We ran r2SCAN+rVV10 on Sr2IrCu in R3m and found that its EFG Vzz (Cu) is 2.45 ×10²¹ V/m², its (Vxx − Vyy)/Vzz at the Cu site is 0.00, its Cu quadrupolar coupling constant CQ (absolute value) is 13.0 MHz and its highest nuclear quadrupole resonance frequency of copper is 6.52 MHz. We ran DFT-r2SCAN on Pr3CoGe2 in Pnma, #62 and found that its EFG Vzz (Co) is 7.33 ×10²¹ V/m², its (Vxx − Vyy)/Vzz at the Co site is 0.04, its Co quadrupolar coupling constant CQ (absolute value) is 74.4 MHz and its highest nuclear quadrupole resonance frequency of cobalt is 15.9 MHz. We ran DFT-r2SCAN on Ti4CoSi in P4/mcc and found that its EFG Vzz (Ti) is 2.37 ×10²¹ V/m², its (Vxx − Vyy)/Vzz at the Ti site is 0.46, its Ti quadrupolar coupling constant CQ (absolute value) is 14.2 MHz, its highest nuclear quadrupole resonance frequency of titanium is 2.97 MHz, its EFG Vzz (Co) is -4.94 ×10²¹ V/m² and its (Vxx − Vyy)/Vzz at the Co site is 0.00. When CdZnSeS in P3m1 is calculated with DFT-r2SCAN, the EFG Vzz (Se) is 9.31 ×10²¹ V/m², the (Vxx − Vyy)/Vzz at the Se site is 0.00, the EFG Vzz (S) is -1.71 ×10²¹ V/m², the (Vxx − Vyy)/Vzz at the S site is 0.00, the S quadrupolar coupling constant CQ (absolute value) is 2.86 MHz and the highest nuclear quadrupole resonance frequency of sulfur is 1.43 MHz. When Ba3CoN2F in P4/mmm, #123 is calculated with DFT-r2SCAN, the EFG Vzz (Co) is -8.78 ×10²¹ V/m², the (Vxx − Vyy)/Vzz at the Co site is 0.00, the Co quadrupolar coupling constant CQ (absolute value) is 89.2 MHz, the highest nuclear quadrupole resonance frequency of cobalt is 19.1 MHz, the EFG Vzz (N) is -2.06 ×10²¹ V/m² and the (Vxx − Vyy)/Vzz at the N site is 0.00. When KEuSiS4 in P2_1/m, #11 is calculated with DFT-r2SCAN, the EFG Vzz (K) is 0.84 ×10²¹ V/m², the (Vxx − Vyy)/Vzz at the K site is 0.52, the K quadrupolar coupling constant CQ (absolute value) is 1.22 MHz, the highest nuclear quadrupole resonance frequency of potassium is 0.639 MHz, the EFG Vzz (Si) is -1.08 ×10²¹ V/m² and the (Vxx − Vyy)/Vzz at the Si site is 0.91. When CoNi3 in Pmm2, #25 is calculated with DFT-r2SCAN, the EFG Vzz (Co) is 0.71 ×10²¹ V/m², the (Vxx − Vyy)/Vzz at the Co site is 0.20, the Co quadrupolar coupling constant CQ (absolute value) is 7.20 MHz and the highest nuclear quadrupole resonance frequency of cobalt is 1.54 MHz. When Hf2Ga in I4/mcm, #140 is calculated with DFT-r2SCAN, the EFG Vzz (Hf) is 10.9 ×10²¹ V/m², the (Vxx − Vyy)/Vzz at the Hf site is 0.77, the Hf quadrupolar coupling constant CQ (absolute value) is 888 MHz, the highest nuclear quadrupole resonance frequency of hafnium is 178 MHz, the EFG Vzz (Ga) is 7.55 ×10²¹ V/m² and the (Vxx − Vyy)/Vzz at the Ga site is 0.00. When CdSnSb2 in I-42d is calculated with r2SCAN+rVV10, the EFG Vzz (Cd) is 0.89 ×10²¹ V/m², the (Vxx − Vyy)/Vzz at the Cd site is 0.00, the EFG Vzz (Sn) is 0.35 ×10²¹ V/m², the (Vxx − Vyy)/Vzz at the Sn site is 0.00, the EFG Vzz (Sb) is -24.7 ×10²¹ V/m² and the (Vxx − Vyy)/Vzz at the Sb site is 0.68. When Ca2AuGe in P4/mmm is calculated with DFT-r2SCAN, the EFG Vzz (Ca) is -1.04 ×10²¹ V/m², the (Vxx − Vyy)/Vzz at the Ca site is 0.11, the Ca quadrupolar coupling constant CQ (absolute value) is 1.03 MHz, the highest nuclear quadrupole resonance frequency of calcium is 0.221 MHz, the EFG Vzz (Ge) is 10.7 ×10²¹ V/m² and the (Vxx − Vyy)/Vzz at the Ge site is 0.00. When TlBeInF4 in P21/m is calculated with DFT-r2SCAN, the EFG Vzz (Tl) is -3.64 ×10²¹ V/m², the (Vxx − Vyy)/Vzz at the Tl site is 0.55, the EFG Vzz (Be) is -0.043 ×10²¹ V/m², the (Vxx − Vyy)/Vzz at the Be site is 0.63, the Be quadrupolar coupling constant CQ (absolute value) is 0.055 MHz and the highest nuclear quadrupole resonance frequency of beryllium is 0.029 MHz. We ran r2SCAN+rVV10 on SrPtAuBi2 in P2_1/m, #11 and found that its EFG Vzz (Sr) is 2.81 ×10²¹ V/m², its (Vxx − Vyy)/Vzz at the Sr site is 0.76, its Sr quadrupolar coupling constant CQ (absolute value) is 20.7 MHz and its highest nuclear quadrupole resonance frequency of strontium is 3.28 MHz. When Ta8W2Mo in C2/m is calculated with DFT-r2SCAN, the EFG Vzz (W) is -1.91 ×10²¹ V/m², the (Vxx − Vyy)/Vzz at the W site is 0.67, the EFG Vzz (Mo) is 0.61 ×10²¹ V/m², the (Vxx − Vyy)/Vzz at the Mo site is 0.29, the Mo quadrupolar coupling constant CQ (absolute value) is 0.323 MHz and the highest nuclear quadrupole resonance frequency of molybdenum is 0.095 MHz. We ran r2SCAN+U on NiRuF5 in C2/c, #15 and found that its EFG Vzz (Ni) is -4.33 ×10²¹ V/m², its (Vxx − Vyy)/Vzz at the Ni site is 0.31, its Ni quadrupolar coupling constant CQ (absolute value) is 17.0 MHz, its highest nuclear quadrupole resonance frequency of nickel is 8.61 MHz, its EFG Vzz (Ru) is -12.6 ×10²¹ V/m² and its (Vxx − Vyy)/Vzz at the Ru site is 0.38. We ran r2SCAN+rVV10 on Tl4TeSe2 in Cmcm, #63 and found that its EFG Vzz (Te) is -31.7 ×10²¹ V/m², its (Vxx − Vyy)/Vzz at the Te site is 0.64, its EFG Vzz (Se) is 24.4 ×10²¹ V/m² and its (Vxx − Vyy)/Vzz at the Se site is 0.03. When GaGeSb in P-3m1 is calculated with r2SCAN+rVV10, the EFG Vzz (Ga) is -5.22 ×10²¹ V/m², the (Vxx − Vyy)/Vzz at the Ga site is 0.00, the Ga quadrupolar coupling constant CQ (absolute value) is 21.6 MHz, the highest nuclear quadrupole resonance frequency of gallium is 10.8 MHz, the EFG Vzz (Ge) is 0.03 ×10²¹ V/m² and the EFG Vzz (Sb) is 18.8 ×10²¹ V/m². When KNa2AlH6 in R3 is calculated with DFT-r2SCAN, the EFG Vzz (K) is 2.73 ×10²¹ V/m², the (Vxx − Vyy)/Vzz at the K site is 0.00, the K quadrupolar coupling constant CQ (absolute value) is 3.98 MHz, the highest nuclear quadrupole resonance frequency of potassium is 1.99 MHz, the EFG Vzz (Al) is -0.02 ×10²¹ V/m² and the (Vxx − Vyy)/Vzz at the Al site is 0.00. When Fe2Ni2Pd2Pt in C2/m, #12 is calculated with DFT-r2SCAN, the EFG Vzz (Pd) is 2.06 ×10²¹ V/m², the (Vxx − Vyy)/Vzz at the Pd site is 0.53, the Pd quadrupolar coupling constant CQ (absolute value) is 32.9 MHz and the highest nuclear quadrupole resonance frequency of palladium is 9.41 MHz. When C9H10NO12Tb in P-1, #2 is calculated with r2SCAN+rVV10, the EFG Vzz (N) is -8.18 ×10²¹ V/m², the (Vxx − Vyy)/Vzz at the N site is 0.29, the N quadrupolar coupling constant CQ (absolute value) is 4.04 MHz and the highest nuclear quadrupole resonance frequency of nitrogen is 3.32 MHz. When Na2BaPbO4 in I-42m, #121 is calculated with DFT-r2SCAN, the EFG Vzz (Na) is 2.59 ×10²¹ V/m², the (Vxx − Vyy)/Vzz at the Na site is 0.00, the Na quadrupolar coupling constant CQ (absolute value) is 6.50 MHz, the highest nuclear quadrupole resonance frequency of sodium is 3.25 MHz, the EFG Vzz (Ba) is 3.64 ×10²¹ V/m² and the (Vxx − Vyy)/Vzz at the Ba site is 0.00. When Nb4FeCo in I422, #97 is calculated with DFT-r2SCAN, the EFG Vzz (Co) is 1.41 ×10²¹ V/m², the (Vxx − Vyy)/Vzz at the Co site is 0.00, the Co quadrupolar coupling constant CQ (absolute value) is 14.3 MHz and the highest nuclear quadrupole resonance frequency of cobalt is 3.06 MHz. When LaAg2PuO2Te2 in P4mm is calculated with DFT-r2SCAN, the EFG Vzz (O) is 0.92 ×10²¹ V/m², the (Vxx − Vyy)/Vzz at the O site is 0.01, the O quadrupolar coupling constant CQ (absolute value) is 0.571 MHz and the highest nuclear quadrupole resonance frequency of oxygen is 0.171 MHz. When HfZrMoZn in P4mm, #99 is calculated with DFT-r2SCAN, the EFG Vzz (Hf) is 9.09 ×10²¹ V/m², the (Vxx − Vyy)/Vzz at the Hf site is 0.00, the Hf quadrupolar coupling constant CQ (absolute value) is 741 MHz, the highest nuclear quadrupole resonance frequency of hafnium is 159 MHz, the EFG Vzz (Zr) is 3.05 ×10²¹ V/m² and the (Vxx − Vyy)/Vzz at the Zr site is 0.00. We ran DFT-r2SCAN on Zr4In2CP in P-3m1 and found that its EFG Vzz (P) is 0.98 ×10²¹ V/m² and its (Vxx − Vyy)/Vzz at the P site is 0.00.